{"formula": "MnNiF6", "sg": "R-3", "case": "(11-20) surface, 12.4 Å film", "xc": "HSE", "electron affinity [eV]": 8.64}
{"formula": "B1 zirconium nitride", "case": "Sb-for-Zr substitution, 1 in 16", "xc": "AM05", "remark": "doubtful: it includes the strain energy of another functional's geometry", "substitution energy [eV]": 7.02}
{"formula": "YGaF6", "sg": "Fm-3m", "xc": "HSE", "computed band gap [eV]": 9.00}
{"formula": "Ti₃Rh₂In₃", "sg": "P6̄2m", "case": "Nb-for-Ti substitution, 1 in 9", "xc": "vdW-DF-cx", "remark": "doubtful: it includes the strain energy of another functional's geometry", "substitution energy [eV]": 0.82}
{"formula": "ZrAuIn", "sg": "P6₃/mmc", "case": "(112̄0) slab, 9.6 Å film", "xc": "r2SCAN+SOC", "computed band gap [eV]": 0.00}
{"formula": "Mg₈Bi", "sg": "I4/mmm", "case": "(001) slab, 8.9 Å film", "xc": "PET-OMat-S (machine-learned potential)", "surface energy [J/m2]": 0.59}
{"formula": "Li₂IrCl₆ (lithium hexachloroiridate(IV))", "sg": "R3̄", "xc": "rev-vdW-DF2", "volume [Å³/atom]": 20.4}
{"formula": "Sc₂HfP₂", "sg": "P4/mbm", "case": "(101) slab, 12.7 Å film", "xc": "GGA-PBEsol", "work function [eV]": 3.66}
{"formula": "In₂GeTe", "sg": "I4̄2d", "case": "Sn-for-Ge substitution, 1 in 8", "xc": "r2SCAN+D3(BJ)-ATM", "computed gap between filled and empty levels [eV]": 0.190}
{"formula": "Sr2MgRh4As3", "sg": "C222", "case": "Ag substituting for Rh (site 2 of 3), 1 in 12", "xc": "r2SCAN+SOC", "remark": "doubtful: it includes the strain energy of another functional's geometry", "substitution energy [eV]": 1.43}
{"formula": "zinc-blende GaP", "sg": "F-43m", "case": "B substituting for Ga, 1 in 27", "xc": "PBE0", "computed widest gap near the Fermi level [eV]": 2.981, "computed gap between filled and empty levels [eV]": 2.981, "lab value": "undoped GaP (F-43m): band gap = 2.24 eV (300 K)"}
{"formula": "Zr₃IrRhNiAl₃", "sg": "P3", "xc": "HSE", "density of states within about 0.4 eV of the Fermi level [states/eV per atom]": 0.403}
{"formula": "IrSbTe", "sg": "P2₁3", "case": "(001) slab, 9.6 Å film", "xc": "HSE", "surface energy [J/m2]": 1.12}
{"formula": "YGe", "sg": "I4₁/amd", "case": "(001) slab, 21.3 Å film", "xc": "DFT-LDA", "work function [eV]": 2.99}
{"formula": "Cu₂SiSe₄", "sg": "I4̄2m", "case": "(101) slab, 18.9 Å film", "xc": "PET-OMat-S (machine-learned potential)", "surface energy [J/m2]": 0.24}
{"formula": "Mg₂ZrO₄", "sg": "I4₁/amd", "case": "Se-for-O substitution, 1 in 16", "xc": "r²SCAN", "lattice constant a [Å]": 6.198, "lattice constant c [Å]": 8.743, "mean distance from the doped site to its 4 nearest neighbours [Å]": 2.559, "change in volume per atom [%]": 4.354}
{"formula": "NiSi2", "sg": "Fm-3m", "case": "(311) surface, 4.9 Å film", "xc": "r²SCAN", "density of states within about 0.2 eV of the Fermi level [states/eV per atom]": 0.403}
{"formula": "LaVNiP₂", "sg": "I4̄m2", "xc": "r²SCAN", "energy of formation [eV/atom]": -1.13}
{"formula": "La₃In₂Ge", "sg": "P3̄m1", "case": "(101̄0) slab, 14.0 Å film", "xc": "GGA-PBEsol", "surface energy [J/m2]": 0.98}
{"formula": "HfSe", "sg": "I4₁md", "case": "(100) slab, 7.0 Å film", "xc": "r2SCAN+rVV10", "surface energy [J/m2]": 1.63}
{"formula": "CoSeBr", "sg": "C2/m", "case": "2D form, 3 layers", "xc": "HISS", "ionization energy [eV]": 6.68}
{"formula": "WMoSTe₃", "sg": "Cm", "case": "Ta-for-W substitution, 1 in 4", "xc": "HSE", "computed gap between filled and empty levels [eV]": 0.000}
{"formula": "ZrNbMn4", "sg": "P-3m1", "case": "(10-10) surface, 4.2 Å film", "xc": "GGA-PBEsol", "work function [eV]": 3.87}
{"formula": "PdAgSn₂", "case": "slab cut parallel to the (112̄0) plane, about 10 Å thick", "xc": "DFT-LDA", "density of states within about 0.2 eV of the Fermi level [states/eV per atom]": 0.439}